Computed values

Pu2Rh2In (P4/mbm, tetragonal) was studied in r²SCAN, where its computed band gap E_g equals 0.00 eV.